crystal  space group  functional  result
K$_2$Ta$_2$WO$_9$  #156  at 0 K, r2SCAN  largest clamped Pockels coefficient r 63.86 pm/V; clamped n³r in the best direction 713.1 pm/V; largest clamped n³r over the permittivity along the field 12.63 pm/V
beta-Ag$_2$CdI$_4$  #82  at 0 K, r2SCAN+rVV10  largest clamped Pockels coefficient r 6.68 pm/V; clamped n³r in the best direction 64.8 pm/V; largest clamped n³r over the permittivity along the field 9.66 pm/V
NaPH2  Imm2  at 0 K, r2SCAN  largest clamped Pockels coefficient r 10.38 pm/V; largest clamped n³r 68.1 pm/V; clamped n³r over the permittivity along the field in the best direction 5.26 pm/V
AgGaSiSe4  P2221  at 0 K, r2SCAN  largest clamped Pockels coefficient r 4.57 pm/V; largest clamped n³r 76.0 pm/V; clamped n³r over the permittivity along the field in the best direction 8.30 pm/V
Ca$_5$(BO$_3$)$_3$F  #8  at 0 K, r2SCAN  largest clamped Pockels coefficient r 1.78 pm/V; largest clamped n³r over the permittivity along the field 0.97 pm/V; clamped n³r in the best direction 8.6 pm/V
BaBiO2I  I4mm  at 0 K, r2SCAN+rVV10  largest clamped Pockels coefficient r 9.11 pm/V; largest clamped n³r 102.5 pm/V; clamped n³r over the permittivity along the field in the best direction 5.80 pm/V
NaCa$_2$ScO$_4$  #42  at 0 K, r2SCAN  largest clamped Pockels coefficient r 6.64 pm/V; clamped n³r in the best direction 44.1 pm/V; largest clamped n³r over the permittivity along the field 3.23 pm/V
MoSb$_2$O$_6$  #42  at 0 K, r2SCAN  largest clamped Pockels coefficient r 9.51 pm/V; largest clamped n³r 102.0 pm/V; clamped n³r over the permittivity along the field in the best direction 8.63 pm/V